First-principles data

zinc-blende boron nitride, +3% biaxial strain in the (111) plane, other dimensions held | CHGNet 0.3.0 (machine-learned potential) | energy relative to the unstrained cell 27.61 meV/atom | mean in-plane stress, positive in tension 23.74 GPa
C₅TaTi₄ (space group I4/mmm), +1.6% biaxial strain in the (100) plane | PET-MAD-S 1.6 (machine-learned potential) | energy relative to the unstrained cell 8.595 meV/atom | mean in-plane stress, positive in tension 8.136 GPa
B₂Co₃Y (space group P6/mmm), +1% biaxial strain in the (0001) plane | PET-OMat-S (machine-learned potential) | energy relative to the unstrained cell 1.508 meV/atom | mean in-plane stress, positive in tension 2.104 GPa
CoMo₂S₄ (space group C2/m), -2.25% biaxial strain in the (010) plane | MACE-MPA-0 (machine-learned potential) | energy relative to the unstrained cell 10.10 meV/atom | mean in-plane stress, positive in tension -4.745 GPa
BiO₆Pb₂Ta (space group Amm2), +3% biaxial strain in the (100) plane, other dimensions held | PET-OMat-S (machine-learned potential) | energy relative to the unstrained cell 7.767 meV/atom | mean in-plane stress, positive in tension 2.078 GPa
Hf₂O₈VW (space group C2/m), -3% biaxial strain in the (001) plane, other dimensions held | MACE-MPA-0 (machine-learned potential) | energy relative to the unstrained cell 31.36 meV/atom | mean in-plane stress, positive in tension -14.00 GPa
Al₃AsNP (space group P3m1), +2.4% uniaxial strain along [0001], other dimensions held | LDA | energy relative to the unstrained cell 6.013 meV/atom | uniaxial stress, positive in tension 4.579 GPa
CGe₂O₂ (space group I-4m2), -3% biaxial strain in the (001) plane, other dimensions held | PBE+D3(BJ) | energy relative to the unstrained cell 24.46 meV/atom | mean in-plane stress, positive in tension -11.11 GPa
antimony trisulfide, two-dimensional (2D) nanosheet, +1.6% biaxial strain in its plane | PET-OMat-S (machine-learned potential) | energy relative to the unstrained cell 2.259 meV/atom | mean in-plane stress, positive in tension 0.602 N/m
AlB2-type scandium diboride (space group P6/mmm), +2% uniaxial strain along [11-20], other dimensions held | SevenNet-l3i5 (machine-learned potential) | energy relative to the unstrained cell 4.665 meV/atom | uniaxial stress, positive in tension 7.327 GPa
ClHNa₂ (space group R-3m), +3% biaxial strain in the (0001) plane | PBE+D2 | energy relative to the unstrained cell 4.821 meV/atom | mean in-plane stress, positive in tension 1.393 GPa
Pb₃Si₃Sn₂ (space group R3m), -1% biaxial strain in the (0001) plane | PET-MAD-S 1.6 (machine-learned potential) | energy relative to the unstrained cell 1.673 meV/atom | mean in-plane stress, positive in tension -0.893 GPa
CoFeNi₄Pt₂ (space group Pmmm), -0.8% biaxial strain in the (001) plane | MACE-MPA-0 (machine-learned potential) | energy relative to the unstrained cell 1.441 meV/atom | mean in-plane stress, positive in tension -2.366 GPa
Sc4Ir7Co (space group C2/m), +2.4% uniaxial strain along [001], other dimensions held | MACE-MPA-0 (machine-learned potential) | energy relative to the unstrained cell 8.905 meV/atom | uniaxial stress, positive in tension 7.021 GPa
wurtzite InSb (space group P63mc), +3% biaxial strain in the (11-20) plane | PET-OMat-S (machine-learned potential) | energy relative to the unstrained cell 13.94 meV/atom | mean in-plane stress, positive in tension 1.926 GPa
Al₇Co₄Ir (space group Pmmm), +1% biaxial strain in the (001) plane | PET-OMat-S (machine-learned potential) | energy relative to the unstrained cell 3.174 meV/atom | mean in-plane stress, positive in tension 3.337 GPa